Within mTASK, SrAl2ZrO6 in R32 (remark: doubtful) is found to have a hole effective mass (harmonic mean over directions) of 1.659 m_e.
pyrite-type SnO2 (shear strain of +1.12% between the [110] and [001] directions) was studied in HSE06 hybrid DFT (remark: doubtful), where its hole effective mass (harmonic mean over directions) equals 1.826 m_e.
Within PBEsol+SOC, GdAgOSe in P4/nmm is found to have a hole effective mass (harmonic mean over directions) of 0.336 m_e, a largest single-site spin moment (m_max) of 6.728 μB and a max. abs. orbital moment on a single atom of 0.025 μB.
Within GLLB-SC, BaPb2Te3 in P-3m1 is found to have a hole effective mass (harmonic mean over directions) of 0.360 m_e.
C7H5N3O6 in P-1 was studied in r²SCAN+D3(BJ) (remark: doubtful: the cell isn't fully relaxed), where its hole effective mass (harmonic mean over directions) equals 4.804 m_e.
LiVTe2 in P63/mmc was studied in r2SCAN meta-GGA, where its hole effective mass (harmonic mean over directions) equals 1.456 m_e, its isotropic shear modulus μ (Hill approximation) equals 34.02 GPa, its VRH-averaged elastic modulus E equals 83.55 GPa, its single-crystal elastic constant C11 equals 108.2 GPa and its single-crystal elastic constant C12 equals 30.44 GPa.
Within DFT-LDA, CdHgSi2P4 in I-4 (cell parameters taken from MgHgSi2P4) is found to have a hole effective mass (harmonic mean over directions) of 0.239 m_e.
C4H5Br3O3 in P-1 (under 6 GPa pressure) was studied in PBEsol+D3(BJ) (remark: doubtful), where its hole effective mass (harmonic mean over directions) equals 1.753 m_e.
CuGa2PS2 in I-4m2 (+3% uniaxial deformation along [001]) was studied in r2SCAN meta-GGA, where its hole effective mass (harmonic mean over directions) equals 0.406 m_e, its E_strained − E_unstrained equals 4.242 meV atom⁻¹ and its σ (uniaxial, tension positive) equals 2.404 GPa.
PbLaFeSnO6 in Pc was studied in GGA-PBEsol (remark: not the ground state; doubtful), where its hole effective mass (harmonic mean over directions) equals 2.053 m_e.
SbNO in I212121 (-1.5% uniaxial deformation along [001]) was studied in MS2, where its hole effective mass (harmonic mean over directions) equals 3.917 m_e.
Ba2CdAs2 in Ibam was studied in GGA-PBEsol, where its hole effective mass (harmonic mean over directions) equals 0.325 m_e.